{"formula": "ZnNi6Mn", "sg": "P-6m2", "case": "neutral Ni monovacancy (V_Ni) (site 1 of 2), 24-site supercell, all Δμ = 0 relative to the elemental phases", "xc": "MACE-MPA-0 (machine-learned potential)", "defect formation enthalpy ΔHf [eV]": 1.33}
{"formula": "W2AgYO8", "sg": "C2/m", "case": "neutral Ag-on-W antisite defect (Ag_W) (4-fold site), 24-site supercell, all Δμ = 0 relative to the elemental phases", "xc": "WC", "remark": "doubtful: it includes the strain energy of another functional's geometry", "defect formation enthalpy ΔHf [eV]": 12.28}
{"formula": "PtHf10Sb5", "sg": "C2", "case": "neutral H in an interstitial position (H_i), 32-site supercell, all Δμ = 0 relative to the elemental phases", "xc": "DFT-r2SCAN", "defect formation enthalpy ΔHf [eV]": -0.70}
{"formula": "Y5CS5", "sg": "P-1", "case": "neutral C self-interstitial (C_i), 33-site supercell, all Δμ = 0 relative to the elemental phases", "xc": "r²SCAN+SOC", "remark": "doubtful: it includes the strain energy of another functional's geometry", "defect formation enthalpy ΔHf [eV]": -0.39}
{"formula": "AgY4", "sg": "I4/mmm", "case": "neutral Ag monovacancy (V_Ag), supercell of 25 atoms, under silver-rich conditions", "xc": "DFT-PBEsol", "defect formation enthalpy ΔHf [eV]": 1.29}
{"formula": "Pd2Au3In3", "sg": "P31m", "case": "neutral Au-on-Pd antisite, 24-atom cell, from the pure elements", "xc": "DFT-PBEsol", "defect formation enthalpy ΔHf [eV]": 0.97}
{"formula": "MnHgF6", "sg": "R-3", "case": "neutral F self-interstitial (F_i), 32-site supercell, all Δμ = 0 relative to the elemental phases", "xc": "r²SCAN+rVV10", "defect formation enthalpy ΔHf [eV]": 0.84}
{"formula": "Sc6S5", "sg": "C2/m", "case": "neutral S self-interstitial (S_i), supercell of 33 atoms, under sulfur-rich conditions", "xc": "DFT-HSE06", "remark": "doubtful: it includes the strain energy of another functional's geometry", "defect formation enthalpy ΔHf [eV]": -3.71}
{"formula": "GaIn2PAs2", "sg": "Pm", "case": "neutral P-on-As antisite defect (P_As) (site 1 of 4), 24-site supercell, all Δμ = 0 relative to the elemental phases", "xc": "DFT-HSE06", "remark": "doubtful: it includes the strain energy of another functional's geometry", "defect formation enthalpy ΔHf [eV]": 0.03}
{"formula": "Ni8Y3La", "sg": "Cm", "case": "neutral Ni monovacancy (V_Ni) (site 1 of 4), 36-site supercell, all Δμ = 0 relative to the elemental phases", "xc": "PET-OMat-S (machine-learned potential)", "defect formation enthalpy ΔHf [eV]": 1.54}
{"formula": "GaTaO4", "sg": "Pnc2", "case": "neutral Ga-on-Ta antisite, 24-atom cell, from the pure elements", "xc": "DFT-PBEsol", "defect formation enthalpy ΔHf [eV]": 7.74}
{"formula": "Ga2V2Nb", "sg": "C2/m", "case": "neutral Nb monovacancy (v_Nb), 30-site supercell, all Δμ = 0 relative to the elemental phases", "xc": "rev-vdW-DF2", "remark": "doubtful: it includes the strain energy of another functional's geometry", "defect formation enthalpy ΔHf [eV]": 2.15}
{"formula": "Al2Ga2BAs5", "sg": "R3m", "case": "neutral B-on-Ga antisite defect (B_Ga) (site 1 of 2), 40-site supercell, all Δμ = 0 relative to the elemental phases", "xc": "DFT-PBEsol", "defect formation enthalpy ΔHf [eV]": 1.33}
{"formula": "Rh2RuZr3", "sg": "P4/mmm", "case": "neutral Rh-on-Ru antisite defect (Rh_Ru), 24-site supercell, all Δμ = 0 relative to the elemental phases", "xc": "PET-OMat-S (machine-learned potential)", "defect formation enthalpy ΔHf [eV]": -0.19}
{"formula": "In2CuPd9", "sg": "P4/mmm", "case": "neutral Cu-on-Pd antisite defect (Cu_Pd) (site 2 of 4), 24-site supercell, all Δμ = 0 relative to the elemental phases", "xc": "WC", "remark": "doubtful: it includes the strain energy of another functional's geometry", "defect formation enthalpy ΔHf [eV]": 0.30}
{"formula": "VW2Ta2C5", "sg": "I4/mmm", "case": "neutral O in an interstitial position (O_i), 50-site supercell, all Δμ = 0 relative to the elemental phases", "xc": "DFT-r2SCAN", "remark": "doubtful: the cells may differ in a second way, such as a distortion that only some of them made, so their differences needn't come from the stated change", "defect formation enthalpy ΔHf [eV]": 2.46}
{"formula": "Ir6NbTi5", "sg": "Immm", "case": "neutral N in an interstitial position (N_i), 24-site supercell, all Δμ = 0 relative to the elemental phases", "xc": "DFT-HSE06", "remark": "doubtful: it includes the strain energy of another functional's geometry", "defect formation enthalpy ΔHf [eV]": -1.43}
{"formula": "Zn3HgS3Se", "sg": "R3m", "case": "neutral Se-on-S antisite defect (Se_S) (site 5 of 6), 48-site supercell, all Δμ = 0 relative to the elemental phases", "xc": "DFT-PBEsol", "defect formation enthalpy ΔHf [eV]": 0.28}
{"formula": "Hg5ZnS6", "sg": "P3m1", "case": "neutral Hg interstitial, 36-atom cell, from the pure elements", "xc": "DFT-r2SCAN", "defect formation enthalpy ΔHf [eV]": 1.38}
{"formula": "GaCuBr4", "sg": "I-4", "case": "neutral Br monovacancy (V_Br), 30-site supercell, all Δμ = 0 relative to the elemental phases", "xc": "DFT-r2SCAN", "defect formation enthalpy ΔHf [eV]": 2.82}
{"formula": "Ti4C3N", "sg": "Pm-3m", "case": "neutral C-on-N antisite defect (C_N), 32-site supercell, all Δμ = 0 relative to the elemental phases", "xc": "DFT-PBEsol", "defect formation enthalpy ΔHf [eV]": 2.21}
{"formula": "Si11C", "sg": "Pmm2", "case": "neutral Si self-interstitial (Si_i), supercell of 48 atoms, under silicon-rich conditions", "xc": "MS1", "remark": "doubtful: it includes the strain energy of another functional's geometry", "defect formation enthalpy ΔHf [eV]": 1.70}
{"formula": "InSc3N4", "sg": "Cmmm", "case": "neutral In-on-Sc antisite defect (In_Sc) (site 3 of 3), 32-site supercell, all Δμ = 0 relative to the elemental phases", "xc": "DFT-r2SCAN", "defect formation enthalpy ΔHf [eV]": 4.58}
{"formula": "ZnRhHfSc", "sg": "F-43m", "case": "neutral Zn monovacancy (V_Zn), 32-site supercell, all Δμ = 0 relative to the elemental phases", "xc": "PET-OMAD-S (machine-learned potential)", "defect formation enthalpy ΔHf [eV]": 0.91}